Simulation summary

With r2SCAN, we obtain for alpha-ThSi2-type lanthanum digermanide in I4_1/amd a net magnetic moment μ of 0.0 μB/atom.
Calculations on orthorhombic SrMgH4 in Cmc2_1 with r2SCANh yield a net magnetic moment μ of 0.0 μB/atom.
Calculations on monoclinic AlTiTaO6 in P2 with r2SCAN yield a net magnetic moment μ of 0.0 μB/atom.
Calculations on Tl3NbSe4 in I-43m with HSEsol yield a net magnetic moment μ of 0.0 μB/atom.
Calculations on NiThI6 in R3 with r2SCAN+rVV10 (remark: the magnetic order is undecided) yield a net magnetic moment μ of 0.2 μB/atom.
With PBE, we obtain for tetragonal SrSnP in P4/nmm a net magnetic moment μ of 0.0 μB/atom.
Calculations on Na4CoO4 in P21/c with r2SCAN yield a net magnetic moment μ of 0.0 μB/atom.
Calculations on tetragonal Na3Fe5O8 in P-4 with r2SCAN+U yield a net magnetic moment μ of 0.2 μB/atom.
With r2SCAN+D4, we obtain for C5H6S2Cl2 in P21/m a net magnetic moment μ of 0.0 μB/atom.
Calculations on cubic Rb2LiAlF6 in Fm-3m with PBE0 yield a net magnetic moment μ of 0.0 μB/atom.
Calculations on Zn(OH)2 in R-3m with r2SCAN+rVV10 yield a net magnetic moment μ of 0.0 μB/atom.
With r2SCAN, we obtain for CsRh2Sb2 in I4/mmm a net magnetic moment μ of 0.0 μB/atom.
With r2SCAN+U, we obtain for orthorhombic Ti2VO5 in Cmcm a net magnetic moment μ of 0.4 μB/atom.
Calculations on TaI4 in C2/m with r2SCAN+rVV10 yield a net magnetic moment μ of 0.0 μB/atom.
Calculations on orthorhombic LuRh5Zn4 in Cmmm with r2SCAN yield a net magnetic moment μ of 0.0 μB/atom.
Calculations on rhombohedral Cd2HfTiO6 in R3 with PBE yield a net magnetic moment μ of 0.0 μB/atom.
Calculations on orthorhombic HfMnSi2 in Pbam with r2SCAN yield a net magnetic moment μ of 0.0 μB/atom.
With PBE, we obtain for tetragonal Y2BiO2 in I4/mmm a net magnetic moment μ of 0.0 μB/atom.
Calculations on orthorhombic Na2H(OH) in Pma2 with PBE yield a net magnetic moment μ of 0.0 μB/atom.
Calculations on tetragonal Tl3MgOF5 in I4mm with r2SCAN yield a net magnetic moment μ of 0.0 μB/atom.
With r2SCAN+U, we obtain for tetragonal ZnCo4O5 in I-4 a net magnetic moment μ of 0.0 μB/atom.
Calculations on monoclinic Cs2RbI3 in C2/m with HSEsol yield a net magnetic moment μ of 0.0 μB/atom.
Calculations on monoclinic Rb2CuNiF6 in C2 with r2SCAN+U yield a net magnetic moment μ of 0.0 μB/atom.
Calculations on triclinic PtGeI4Br2 in P1 with rev-vdW-DF2 yield a net magnetic moment μ of 0.0 μB/atom.
Calculations on cubic MgPtTe in F-43m with r2SCAN+rVV10 yield a net magnetic moment μ of 0.0 μB/atom.
Calculations on rhombohedral RhRuF6 in R-3 with r2SCAN+rVV10 yield a net magnetic moment μ of 0.0 μB/atom.
Calculations on orthorhombic TaReTe4 in Pmma with PBE yield a net magnetic moment μ of 0.0 μB/atom.
With r2SCAN+rVV10, we obtain for orthorhombic HfTa5Se3 in Pmmn a net magnetic moment μ of 0.0 μB/atom.
With r2SCAN, we obtain for monoclinic NaGdHgO3 in P2_1/m a net magnetic moment μ of 0.0 μB/atom.
Calculations on rhombohedral Na2MgMn2O6 in R-3 with r2SCAN+U yield a net magnetic moment μ of 0.5 μB/atom.
Calculations on orthorhombic MgCoGe in Imma with r2SCAN yield a net magnetic moment μ of 0.3 μB/atom.
Calculations on Sr2LuSbO6 in C2/m with r2SCAN yield a net magnetic moment μ of 0.0 μB/atom.